DFT results

| Compound | Symmetry | Method | ΔEf [eV atom⁻¹] |
|---|---|---|---|
| GaAg2La2 | C2/m | r²SCAN | -0.39 |
| AuRh3La6 | P2_1/m | r²SCAN | -0.71 |
| PtFe2Sc6 | Immm | r²SCAN | -0.32 |
| Ag5Ca | F-43m | r²SCAN | -0.15 |